[r2SCAN meta-GGA] Zr2PtPdGa2 (P-6m2), (11-20) surface, 6.7 Å film: surface energy per unit area = 1.91 J m⁻²
[MS1] Sr2CoCuP2 (strontium cobalt copper phosphide) (P-6m2), (11-20)-oriented surface, 7.8 Å thick film (remark: doubtful: it includes the strain energy of another functional's geometry): surface energy per unit area = 0.60 J m⁻²
[HISS] Ag-Cu compound Ag9Cu (P4/m), (110)-oriented surface, 13.5 Å thick film (remark: doubtful: it includes the strain energy of another functional's geometry): surface energy per unit area = 1.02 J m⁻²
[r2SCAN meta-GGA] YZrB4 (yttrium zirconium boride) (P6/mmm), (11-20)-oriented surface, 9.6 Å thick film: surface energy per unit area = 2.86 J m⁻²
[EAM (force field)] FePtNi (C2), (001) surface, 10.6 Å film: surface energy per unit area = 2.31 J m⁻²
[HSE06 hybrid DFT] YScCu2O4 (yttrium scandium copper oxide) (P-3m1), (11-20)-oriented surface, 8.4 Å thick film: surface energy per unit area = 0.96 J m⁻²
[r2SCAN meta-GGA] Hf-Mo-Pd compound Hf4MoPd (P4/mmm), (101)-oriented surface, 9.4 Å thick film: surface energy per unit area = 2.23 J m⁻²
[rev-vdW-DF2] dilithium oxide (P42/mnm), (001)-oriented surface, 4.6 Å thick film (remark: doubtful: it includes the strain energy of another functional's geometry): surface energy per unit area = 1.32 J m⁻²
[DFT (PBEsol)] lithium superoxide (Pbca), (100)-oriented surface, 7.7 Å thick film: surface energy per unit area = 0.49 J m⁻²
[PET-OMat-S (machine-learned potential)] SrCuZn3 (Cmcm), (100) surface, 6.0 Å film: surface energy per unit area = 0.65 J m⁻²
[PET-MAD-S 1.6 (machine-learned potential)] Ir-Pd compound Ir8Pd (I4/mmm), (001)-oriented surface, 7.7 Å thick film: surface energy per unit area = 2.86 J m⁻²
[r2SCAN meta-GGA] BaAuAl2Ge (barium gold aluminum germanide) (I4mm), (100)-oriented surface, 6.6 Å thick film: surface energy per unit area = 0.90 J m⁻²
[r2SCAN+rVV10] Ta3Ru4Al (R-3m), (11-20) surface, 4.4 Å film (remark: doubtful: it includes the strain energy of another functional's geometry): surface energy per unit area = 2.67 J m⁻²
[DFT (PBEsol)] MnFe2Co3 (Cmmm), (010) surface, 6.0 Å film: surface energy per unit area = 2.64 J m⁻²
[HSE06 hybrid DFT] InGa2N2As (P3m1), (11-20) surface, 5.3 Å film (remark: doubtful: it includes the strain energy of another functional's geometry): surface energy per unit area = 0.73 J m⁻²
[WC] V-W compound VW3 (Fm-3m), (110)-oriented surface, 6.6 Å thick film (remark: doubtful: it includes the strain energy of another functional's geometry): surface energy per unit area = 3.57 J m⁻²
[r2SCAN meta-GGA] Mg-La-Co compound Mg3La2Co2 (C2/m), (100)-oriented surface, 9.9 Å thick film: surface energy per unit area = 0.72 J m⁻²
[HSE06 hybrid DFT] Nb-Ni compound NbNi2 (P63/mmc), (10-10)-oriented surface, 8.2 Å thick film (remark: doubtful: it includes the strain energy of another functional's geometry): surface energy per unit area = 2.31 J m⁻²
[PET-OMat-S (machine-learned potential)] Co-Pt compound CoPt (R3m), (11-20)-oriented surface, 4.0 Å thick film: surface energy per unit area = 2.09 J m⁻²
[r2SCAN meta-GGA] LaCoAs2 (lanthanum cobalt arsenide) (P4/nmm), (100)-oriented surface, 11.7 Å thick film (remark: doubtful): surface energy per unit area = 0.94 J m⁻²
[rev-vdW-DF2] VW (P4/nmm), (100) surface, 9.2 Å film (remark: doubtful: it includes the strain energy of another functional's geometry): surface energy per unit area = 3.75 J m⁻²
[MS1] V3Si2 (P4/mbm), (100) surface, 6.3 Å film (remark: doubtful: it includes the strain energy of another functional's geometry): surface energy per unit area = 2.80 J m⁻²
[r2SCAN+SOC] V6Ga2C (vanadium gallium carbide) (I4/mmm), (101)-oriented surface, 17.6 Å thick film (remark: doubtful: it includes the strain energy of another functional's geometry): surface energy per unit area = 2.46 J m⁻²
[vdW-DF3-opt1] La4CoTe2 (I4/mmm), (100) surface, 12.1 Å film (remark: doubtful: it includes the strain energy of another functional's geometry): surface energy per unit area = 0.71 J m⁻²